DFT results

Calculations on the gas-phase dissociative electron attachment e⁻ + MoO2MeCl → MoO2Cl⁻ + CH3 with ωB97M-V//ωB97X-D3(BJ) (remark: not checked against measurements; a ground state's spin is unsure) yield a 0 K thermochemical limit for the reaction of 0.35 eV.

With ωB97M-V//ωB97X-D3(BJ), we obtain for the gas-phase dissociative electron attachment e⁻ + SnMe3(CH2tBu) → SnMe3 + CH2tBu⁻ (remark: not checked against measurements) a 0 K thermochemical limit for the reaction of 2.79 eV.

With B2GP-PLYP-D3(BJ)//ωB97X-D3(BJ), we obtain for the gas-phase dissociative ionization e⁻ + CoH(chd) → Co(chd) + H⁺ + 2 e⁻ (chd: 1,3-cyclohexadiene) (remark: not checked against measurements; spin-contaminated; a ground state's spin is unsure) a 0 K thermochemical limit for the reaction of 16.67 eV.

With ωB97M-V//ωB97X-D3(BJ), we obtain for the gas-phase dissociative electron attachment e⁻ + BMe2(OtBu) → BMe2 + OtBu⁻ (remark: not checked against measurements) a 0 K thermochemical limit for the reaction of 4.05 eV.

With r2SCAN-D4//ωB97X-D3(BJ), we obtain for the gas-phase ion-pair formation e⁻ + SnMeF3 → SnMeF2⁺ + F⁻ + e⁻ (remark: not checked against measurements) a 0 K thermochemical limit for the reaction of 9.93 eV.

With ωB97M-V//ωB97X-D3(BJ), we obtain for the gas-phase dissociative ionization e⁻ + BCl2(OSiMe3) → BCl2 + OSiMe3⁺ (rearranged) + 2 e⁻ (remark: not checked against measurements) a 0 K thermochemical limit for the reaction of 12.52 eV.

Calculations on the gas-phase dissociative electron attachment e⁻ + HfCp(OMe) → Hf(OMe) + Cp⁻ with ωB97M-V//ωB97X-D3(BJ) (remark: not checked against measurements; spin-contaminated) yield a 0 K thermochemical limit for the reaction of 2.53 eV.

Calculations on the gas-phase dissociative ionization e⁻ + AlMe(NEt2) → Al(NEt2)⁺ + CH3 + 2 e⁻ with CCSD(T)//ωB97X-D3(BJ) (remark: not checked against measurements) yield a 0 K thermochemical limit for the reaction of 9.35 eV.

With ωB97M-V//ωB97X-D3(BJ), we obtain for the gas-phase dissociative electron attachment e⁻ + TiCl(NMe2) → TiCl⁻ + NMe2 (remark: not checked against measurements) a 0 K thermochemical limit for the reaction of 2.33 eV.

With ωB97M-V//ωB97X-D3(BJ), we obtain for the gas-phase reaction e + SnF(OH) → Sn(OH) + F⁺ + 2e (remark: not checked against measurements) a 0 K thermochemical limit for the reaction of 22.75 eV.

Calculations on Cl atom elimination from InCl2(PH3) upon gas-phase electron capture to leave the InCl(PH3)⁻ anion with PBE0-D3(BJ)//ωB97X-D3(BJ) (remark: not checked against measurements) yield a 0 K thermochemical limit for the reaction of 1.75 eV.

Calculations on the gas-phase dissociative electron attachment e⁻ + HfF2Cl → HfF2 + Cl⁻ with CCSD(T)//ωB97X-D3(BJ) (remark: not checked against measurements; the spin-orbit correction may lower a closed shell slightly too much) yield a 0 K thermochemical limit for the reaction of 1.38 eV.

Calculations on the dissociation of an isolated CFClBrI molecule into CClBrI and F⁻ upon capture of a free electron with r2SCAN-D4//ωB97X-D3(BJ) (remark: not checked against measurements) yield a 0 K thermochemical limit for the reaction of 0.98 eV.

With PBE0-D3(BJ)//ωB97X-D3(BJ), we obtain for the gas-phase ion-pair formation e⁻ + HfCl3(Me-amd) → HfCl3⁺ + Me-amd⁻ + e⁻ (Me-amd: N,N'-dimethylacetamidinato) (remark: not checked against measurements) a 0 K thermochemical limit for the reaction of 11.23 eV.

With B2GP-PLYP-D3(BJ)//ωB97X-D3(BJ), we obtain for the gas-phase ion-pair formation e⁻ + Ti(OiPr)4 → Ti(OiPr)3⁺ + OiPr⁻ + e⁻ (remark: not checked against measurements) a 0 K thermochemical limit for the reaction of 8.66 eV.

With r2SCAN-D4//ωB97X-D3(BJ), we obtain for electron-impact ion-pair formation from gas-phase AlH(NH2) yielding AlH⁺ and NH2⁻ (remark: not checked against measurements) a 0 K thermochemical limit for the reaction of 10.74 eV.

With r2SCAN-D4//ωB97X-D3(BJ), we obtain for the Cl⁻ + MoBr⁺ ion-pair channel of gas-phase MoClBr under electron impact (remark: not checked against measurements) a 0 K thermochemical limit for the reaction of 8.61 eV.

With ωB97M-V//ωB97X-D3(BJ), we obtain for the AlH⁺ + SiH3 + 2e⁻ channel in electron ionization of gas-phase AlH(SiH3) (remark: not checked against measurements) a 0 K thermochemical limit for the reaction of 9.59 eV.

Calculations on the gas-phase reaction e + RuO4 → RuO3 + O⁺ + 2e with PBE0-D3(BJ)//ωB97X-D3(BJ) (remark: not checked against measurements) yield a 0 K thermochemical limit for the reaction of 17.60 eV.

With ωB97M-V//ωB97X-D3(BJ), we obtain for the gas-phase dissociative electron attachment e⁻ + BMe2(SiCl3) → BMe2 + SiCl3⁻ (remark: not checked against measurements) a 0 K thermochemical limit for the reaction of 0.88 eV.

With B2GP-PLYP-D3(BJ)//ωB97X-D3(BJ), we obtain for the H⁻ + CoF⁺ ion-pair channel of gas-phase CoHF under electron impact (remark: not checked against measurements) a 0 K thermochemical limit for the reaction of 11.04 eV.

With r2SCAN-D4//ωB97X-D3(BJ), we obtain for dissociative ionization of gaseous W(CF3)F5 by electron impact to give rearranged W(CF3)F4⁺, neutral F and 2 outgoing electrons (remark: not checked against measurements) a 0 K thermochemical limit for the reaction of 13.39 eV.

Calculations on the gas-phase dissociative ionization e⁻ + AlCl2(Me-amd) → AlCl2 + Me-amd⁺ (rearranged) + 2 e⁻ (Me-amd: N,N'-dimethylacetamidinato) with B2GP-PLYP-D3(BJ)//ωB97X-D3(BJ) (remark: not checked against measurements) yield a 0 K thermochemical limit for the reaction of 13.53 eV.

With r2SCAN-D4//ωB97X-D3(BJ), we obtain for the dissociation of an isolated SbFCl2 molecule into SbCl2 and F⁻ upon capture of a free electron (remark: not checked against measurements) a 0 K thermochemical limit for the reaction of 1.35 eV.

Calculations on the gas-phase ion-pair formation e⁻ + WCp2H2 → WCp2H⁺ + H⁻ + e⁻ with B2GP-PLYP-D3(BJ)//ωB97X-D3(BJ) (remark: not checked against measurements) yield a 0 K thermochemical limit for the reaction of 8.61 eV.

With ωB97M-V//ωB97X-D3(BJ), we obtain for the gas-phase ion-pair formation e⁻ + CoCp(CO)(N2) → Co(CO)(N2)⁺ + Cp⁻ + e⁻ (remark: not checked against measurements; a ground state's spin is unsure) a 0 K thermochemical limit for the reaction of 7.65 eV.

With r2SCAN-D4//ωB97X-D3(BJ), we obtain for the gas-phase reaction e + ZrCl(NH2)3 → Zr(NH2)3 + Cl⁺ + 2e (remark: not checked against measurements) a 0 K thermochemical limit for the reaction of 18.23 eV.

Calculations on the gas-phase reaction e + BeBr2 → BeBr + Br⁺ + 2e with ωB97M-V//ωB97X-D3(BJ) (remark: not checked against measurements) yield a 0 K thermochemical limit for the reaction of 16.57 eV.

With r2SCAN-D4//ωB97X-D3(BJ), we obtain for the gas-phase reaction e + FeCl(CO)2 → Fe(CO)2 + Cl⁺ + 2e (remark: not checked against measurements; the double hybrid and the other functionals disagree; a ground state's spin is unsure) a 0 K thermochemical limit for the reaction of 17.40 eV.

With CCSD(T)//ωB97X-D3(BJ), we obtain for the Cl⁻ + SeCl3⁺ ion-pair channel of gas-phase SeCl4 under electron impact (remark: not checked against measurements) a 0 K thermochemical limit for the reaction of 6.34 eV.

Calculations on the fragmentation of gaseous CHF2CF2CH2F into CHF2CF2 and CH2F⁻ upon electron capture (parent molecule: 1,1,2,2,3-pentafluoropropane) with CCSD(T)//ωB97X-D3(BJ) (remark: not checked against measurements) yield a 0 K thermochemical limit for the reaction of 3.89 eV.

Calculations on the gas-phase ion-pair formation e⁻ + Zn(OH)(hfac) → Zn(hfac)⁺ + OH⁻ + e⁻ (hfac: hexafluoroacetylacetonato) with r2SCAN-D4//ωB97X-D3(BJ) (remark: not checked against measurements) yield a 0 K thermochemical limit for the reaction of 10.35 eV.